crystal & space group & measured & theory & result \\
\hline
Na$_5$NpO$_6$ & C2/m & - & DFT-r2SCAN & modulus of rigidity (G) 39 GPa; Young's modulus E 96 GPa \\
AuIrF$_7$ & Imma & - & DFT-PBE & largest atom-resolved magnetic moment 1.02 μ_B; magnetic polarization J 0.00 T; absolute DOS spin polarization at E$_F$ 0.0 %; energy of the lowest non-ferromagnetic order relative to the ferromagnetic state -22 meV per magnetic atom \\
Cr$_5$V$_3$O$_{16}$ & P1 & - & r²SCAN+U & E$_{form}$ -2.3 eV per atom \\
MgZrIn$_2$ & P4/mmm & - & DFT-r2SCAN & total magnetic moment per atom 0.0 μB per atom \\
IrK$_2$O$_6$Zr & #225 & - & DFT-r2SCAN & cell volume per atom 13 Å3/atom \\
Cs$_4$MnSe$_4$ & Ama2 & - & r²SCAN+rVV10 & largest atom-resolved magnetic moment 4.16 μ_B; magnetic polarization J 0.00 T; energy of the lowest non-ferromagnetic order relative to the ferromagnetic state -157 meV per magnetic atom \\
Ag$_2$Sr$_9$As$_2$S$_7$ & R$\bar{3}$m & - & DFT-PBE & E$_{form}$ -1.7 eV per atom \\
KOH·2H$_2$O & Pmm2 & - & DFT-r2SCAN & cell volume per atom 9 Å3/atom \\
Ti$_2$SnSb & P$\bar{6}$m2 & - & DFT-r2SCAN & total magnetic moment per atom 0.0 μB per atom \\
Cr$_2$TaO$_6$ & P2$_1$ & - & r²SCAN+U & E$_{form}$ -2.6 eV per atom \\
KNaSe$_2$ & P6$_3$/mmc & - & HSE06, on r²SCAN+rVV10's cells & HSE06 gap pressure coefficient ∂E$_g$/∂p -6.9 meV per GPa \\
NaTl$_4$O$_2$I & I4/mcm & - & r²SCAN+rVV10 & cell volume per atom 26 Å3/atom \\
TaNiB & Pnma & - & DFT-PBE & volumetric mass density 12.55 g/cm3; energy relative to the most stable decomposition products -21 meV/atom; atomisation energy per atom 7.01 eV per atom; density of states at the Fermi level 0.10 per eV per atom \\
OsSbS & P2$_1$/c & band gap = 1.2 eV (thermal gap, from data above 700 K, resistivity vs temperature) & DFT-HSE06 & calculated energy band gap 1.9 eV \\
ZrCoRhSn & F$\bar{4}$3m & - & DFT-r2SCAN & largest atom-resolved magnetic moment 1.68 μ_B; magnetic polarization J 0.35 T; absolute DOS spin polarization at E$_F$ 100 %; energy of the lowest non-ferromagnetic order relative to the ferromagnetic state 28.4 meV per magnetic atom \\
Mg$_2$In$_2$S$_5$ & P$\bar{3}$m1 & - & r²SCAN+rVV10 & E$_{form}$ -1.2 eV per atom \\